DFT results

We ran RPBE//rev-vdW-DF2 on HCHO adsorbed on Ru(0001) precovered with 1.9 chd per nm² (1.59 nm² cell, chd: 1,3-cyclohexadiene) (remark: the same calculation in rev-vdW-DF2 missed its lab check on clean surfaces) and found that its adsorbate binding energy (negative = attractive) is -0.50 eV.
We ran ωB97M-V//r²SCAN+rVV10 on HBr on clean α-Al2O3(1-102) (coverage 0.82 per nm², intact) (remark: not checked against measurements; at best metastable, as a reacted form is lower in r2SCAN+rVV10) and found that its electronic adsorption energy ΔE_ads, exothermic negative is -0.59 eV.
We ran HSE06-D3//r²SCAN+rVV10 on GaMe3 adsorbed on GaAs(100)-(2×2), ending in As dimers with one H each (coverage 0.78 per nm², intact) (remark: not checked against measurements) and found that its electronic adsorption energy ΔE_ads, exothermic negative is -0.97 eV.
We ran optB88-vdW//rev-vdW-DF2 on MoO2Br2 on Si-terminated tetragonal MoSi2(112) with 4.0 N(CH3)2 nm⁻² preadsorbed (1.24 nm² cell) (remark: the same calculation in rev-vdW-DF2 missed its lab check on clean surfaces; the surface itself rearranges) and found that its adsorbate binding energy (negative = attractive) is -2.71 eV.